Calculations on GaAgO2 (space group P3m1) with r2SCAN+rVV10 (remark: doubtful) yield an electronic density of states near the Fermi level (within about 0.4 eV) of 0.137 states/eV per atom.
With DFT-LDA, we obtain for MoTiGe2 (space group P-6m2) (remark: doubtful: it includes the strain energy of another functional's geometry) a formation energy per atom of -0.3 eV/atom.
With GGA-PBEsol, we obtain for ordered Al0.5In0.5GaNAs (space group Pmm2) (superlattice period 2 + 2) a volume of 17 A^3/atom.
With r2SCAN meta-GGA, we obtain for ordered TiTa0.5Nb0.5Cu2 (space group P4/mmm) (remark: doubtful) an electronic density of states near the Fermi level (within about 0.4 eV) of 0.944 states/eV per atom.
Calculations on CdLiB2 (space group P-3m1) (superlattice period 2 + 2) with PET-OMat-S (machine-learned potential) yield a volume of 13 A^3/atom.
With r2SCAN meta-GGA, we obtain for cubic AgMgF3 a calculated energy band gap of 2.7 eV.
Calculations on RuMo2TiN2 (space group Imm2) with r2SCAN meta-GGA yield a lattice parameter a of 4.214 Å, a lattice constant b of 4.216 Å, a unit-cell edge length c of 7.955 Å, a density of 8.668 g cm⁻³, a mean NN distance of 2.076 Å and a mean N–neighbor distance (6 nearest neighbors) of 2.105 Å.
With r2SCAN+rVV10, we obtain for a sheet of PbBr2 (two layers, parallel, Br over Br) a calculated direct gap Eg,dir of 3.310 eV.
With HSE06@PBE, we obtain for a two-dimensional crystal of BiSnSbTe4 a calculated energy band gap of 0.9 eV.
As measured, Ge (Fd-3m) has a bulk modulus of 75 GPa (4-coordinated). With SevenNet-0 (machine-learned potential), we obtain for diamond-cubic Ge (space group Fd-3m) a bulk elastic modulus of 43 GPa.
With GGA-PBEsol, we obtain for AlMgIr2Y2 (space group Pmma) (superlattice period 1 + 1) a mean Mg–neighbor distance (6 nearest neighbors) of 2.712 Å.
Calculations on ordered SnS0.5Se0.5 (space group P3m1) with GGA-PBE yield a formation energy per atom of -0.4 eV/atom.
Calculations on BiBa4Sb (space group I4mm) (superlattice period 1 + 1) with PET-OMAD-S (machine-learned potential) yield a volume of 42 A^3/atom.
When WN (δ, WC-type, P-6m2) is measured, the formation enthalpy is -24.5 kJ/mol (298 K). Calculations on WN (space group P63/mmc) with PW91 yield a formation energy per atom of -0.2 eV/atom.
With GGA-PBEsol, we obtain for a two-dimensional crystal of WS2 (bilayer, 180° twist, S above a hollow site) an ionization energy of 5.3 eV.
Calculations on ordered Ga0.5Al0.5As0.5P0.5 (space group Pm) (superlattice period 1 + 1) with GLLB-SC yield an electron band mass of 0.14 m_e.
Calculations on a two-dimensional crystal of BiSbSe2Te (bilayer, parallel stacking, Se over Bi) with PBEsol+D3(BJ) yield an ionization energy of 5.2 eV.
Calculations on Al3PSb2 (space group Imm2) with PBE+D3(BJ) (remark: doubtful: it includes the strain energy of another functional's geometry) yield a formation energy per atom of -0.2 eV/atom.
Calculations on Hf2CN (space group P4/mmm) (3 + 3 superlattice) with GGA-PBE (remark: doubtful: the k-mesh, or the interpolation on it, may be too coarse) yield an electronic density of states near the Fermi level (within about 0.4 eV) of 0.228 states/eV per atom.
With SCAN, we obtain for PtCo2Pd (space group C2/m) a calculated energy band gap of 0.0 eV.
Calculations on ZrHfSO (space group P3m1) (superlattice period 1 + 1) with GGA-PBE yield a volume of 15 A^3/atom.
Calculations on a two-dimensional crystal of Cd2PCl with HSE06 hybrid DFT (remark: doubtful) yield an electron affinity of 4.2 eV.
With GGA-PBEsol, we obtain for ordered RbAu3PI0.5Br0.5 (space group P3m1) (superlattice period 1 + 1) a formation energy per atom of -0.3 eV/atom.
With AM05, we obtain for ordered Cd0.5Zn0.25Hg0.25S0.5Se0.5 (space group P3m1) (superlattice period 3 + 3) a formation energy per atom of -0.5 eV/atom.